Crystal  Case  Method  Remark  Result
amorphous indium-gallium oxide (1:2 In:Ga)  Ga atom (bonded to 4 O and 1 H; to 4 O without the defect; 1.89 Å from the defect) at interstitial H (charge -1; as H on metal; nearest metals Ga at 1.5 Å, Ga at 1.9 Å, Ga at 2.8 Å, In at 3.0 Å and Ga at 3.1 Å)  r²SCAN  not checked against measurements; a learned potential made the glass; usually not the lowest form at this charge; without the cell's charged background, about 0.2 eV higher per unit of positive charge; with the core hole its sign may differ  Ga 1s binding energy shift without final-state effects, relative to the Ga average in the defect-free film -0.11 eV; change in the atom's initial-state Ga 1s binding energy on introducing the defect 0.29 eV
amorphous In-Ga-Zn oxide (In:Ga:Zn = 3:1:1)  Ga atom (neighbours O at 1.87, 1.87, 1.93, 1.93 and 2.09 Å; nearest metal Zn at 2.92 Å), defect-free, quenched sample 7  r²SCAN  not checked against measurements; a learned potential made the glass  Ga 1s binding energy shift without final-state effects, relative to the Ga average in the defect-free film -0.26 eV
amorphous indium-gallium oxide (1:1 In:Ga)  Ga atom (bonded to 5 O; to 4 O without the defect; 2.67 Å from the defect) at interstitial H (charge +1; as a hydroxyl; nearest metals Ga at 2.5 Å, In at 2.6 Å, Ga at 2.6 Å, Ga at 2.7 Å and In at 2.8 Å)  r²SCAN  not checked against measurements; a learned potential made the glass; includes a lasting rearrangement of the glass; without the cell's charged background, about 0.2 eV higher per unit of positive charge; with the core hole its sign may differ  Ga 1s binding energy shift without final-state effects, relative to the Ga average in the defect-free film 0.23 eV; change in the atom's initial-state Ga 1s binding energy on introducing the defect 0.36 eV
amorphous Ga2O3  Ga atom (bonded to 4 O; 3.34 Å from the defect) (the higher in shift of 2 such) at an O vacancy (charge 0; the missing O was bonded to 3 Ga; nearest metals Ga at 1.4 Å, Ga at 1.5 Å, Ga at 2.3 Å, Ga at 3.3 Å and Ga at 3.3 Å)  r²SCAN  not checked against measurements; a learned potential made the glass; with the core hole its sign may differ  Ga 1s binding energy shift without final-state effects, relative to the Ga average in the defect-free film 0.50 eV; change in the atom's initial-state Ga 1s binding energy on introducing the defect 0.07 eV
amorphous gallium-zinc oxide (5:1 Ga:Zn)  Ga atom (bonded to 4 O; 3.79 Å from the defect) at an O vacancy holding one H (charge +1; as H on metal; the missing O was bonded to 3 Ga; nearest metals Ga at 1.6 Å, Ga at 2.0 Å, Ga at 3.0 Å, Ga at 3.1 Å and Zn at 3.3 Å)  r²SCAN  not checked against measurements; a learned potential made the glass; includes a lasting rearrangement of the glass; without the cell's charged background, about 0.2 eV higher per unit of positive charge; with the core hole its sign may differ  Ga 1s binding energy shift without final-state effects, relative to the Ga average in the defect-free film -0.05 eV; change in the atom's initial-state Ga 1s binding energy on introducing the defect -0.46 eV
amorphous gallium-zinc oxide (2:1 Ga:Zn)  Ga atom (bonded to 4 O; 2.67 Å from the defect) at an O vacancy (charge +2; the missing O was bonded to 2 Ga and 1 Zn; nearest metals Zn at 2.2 Å, Ga at 2.7 Å, Ga at 3.3 Å, Ga at 3.5 Å and Zn at 3.5 Å)  r²SCAN  not checked against measurements; a learned potential made the glass; without the cell's charged background, about 0.2 eV higher per unit of positive charge; with the core hole its sign may differ  Ga 1s binding energy shift without final-state effects, relative to the Ga average in the defect-free film -0.09 eV; change in the atom's initial-state Ga 1s binding energy on introducing the defect -0.02 eV
amorphous gallium-zinc oxide (1:1 Ga:Zn)  Ga atom (bonded to 4 O; 3.64 Å from the defect) at interstitial H (charge -1; as H on metal; nearest metals Zn at 1.6 Å, Zn at 1.7 Å, Ga at 2.8 Å, Ga at 3.3 Å and Zn at 3.4 Å)  r²SCAN  not checked against measurements; a learned potential made the glass; usually not the lowest form at this charge; includes a lasting rearrangement of the glass; without the cell's charged background, about 0.2 eV higher per unit of positive charge; with the core hole its sign may differ  Ga 1s binding energy shift without final-state effects, relative to the Ga average in the defect-free film 0.03 eV; change in the atom's initial-state Ga 1s binding energy on introducing the defect 0.06 eV
amorphous indium-gallium oxide (1:5 In:Ga)  Ga atom (bonded to 4 O; 3.22 Å from the defect) at an O vacancy holding one H (charge +1; as H on metal; the missing O was bonded to 1 In and 2 Ga; nearest metals Ga at 1.6 Å, In at 2.3 Å, Ga at 2.7 Å, Ga at 2.9 Å and Ga at 3.2 Å)  r²SCAN  not checked against measurements; a learned potential made the glass; includes a lasting rearrangement of the glass; without the cell's charged background, about 0.2 eV higher per unit of positive charge; with the core hole its sign may differ  Ga 1s binding energy shift without final-state effects, relative to the Ga average in the defect-free film 0.56 eV; change in the atom's initial-state Ga 1s binding energy on introducing the defect 0.42 eV
amorphous oxide with a metal composition of In:Ga:Zn = 2:3:1  Ga atom (bonded to 4 O; 2.77 Å from the defect) at interstitial H (charge -1; as H on metal; nearest metals Ga at 1.7 Å, In at 1.9 Å, Ga at 2.8 Å, Ga at 3.0 Å and Ga at 3.0 Å)  r²SCAN  not checked against measurements; a learned potential made the glass; usually not the lowest form at this charge; without the cell's charged background, about 0.2 eV higher per unit of positive charge; with the core hole its sign may differ  Ga 1s binding energy shift without final-state effects, relative to the Ga average in the defect-free film 0.32 eV; change in the atom's initial-state Ga 1s binding energy on introducing the defect 0.25 eV
a-InGaZnO4 (cooling rate 3 K/ps)  Ga atom (bonded to 4 O; 3.35 Å from the defect) at an O vacancy with one H 2.1 Å away (charge -1; as H on metal; the missing O was bonded to 2 In, 1 Ga and 1 Zn; the metals nearest to the vacant site are In at 1.3 Å, In at 2.1 Å, Ga at 2.3 Å, Zn at 2.7 Å and Ga at 3.4 Å)  r²SCAN  not checked against measurements; a learned potential made the glass; metals trap two of the electrons, and in HSE06 such forms are almost never as stable as charge +1; without the cell's charged background, about 0.2 eV higher per unit of positive charge; with the core hole its sign may differ  Ga 1s binding energy shift without final-state effects, relative to the Ga average in the defect-free film 0.24 eV; change in the atom's initial-state Ga 1s binding energy on introducing the defect 0.24 eV
amorphous In-Ga-Zn oxide (In:Ga:Zn = 1:4:1)  Ga atom (bonded to 4 O; 3.83 Å from the defect) at interstitial H (charge +1; as a hydroxyl; nearest metals Zn at 2.5 Å, Ga at 2.5 Å, Ga at 2.6 Å, Zn at 2.6 Å and Ga at 2.7 Å)  r²SCAN  not checked against measurements; a learned potential made the glass; without the cell's charged background, about 0.2 eV higher per unit of positive charge; with the core hole its sign may differ  Ga 1s binding energy shift without final-state effects, relative to the Ga average in the defect-free film -0.16 eV; change in the atom's initial-state Ga 1s binding energy on introducing the defect -0.08 eV
amorphous oxide with a metal composition of In:Ga:Zn = 5:1:6  Ga atom (bonded to 5 O; to 4 O without the defect; 3.31 Å from the defect) at an O vacancy (charge +2; the missing O was bonded to 2 In and 2 Zn; nearest metals Zn at 2.2 Å, In at 2.2 Å, Zn at 2.6 Å, In at 2.6 Å and Ga at 3.3 Å)  r²SCAN  not checked against measurements; a learned potential made the glass; without the cell's charged background, about 0.2 eV higher per unit of positive charge; with the core hole its sign may differ  Ga 1s binding energy shift without final-state effects, relative to the Ga average in the defect-free film 0.19 eV; change in the atom's initial-state Ga 1s binding energy on introducing the defect -0.20 eV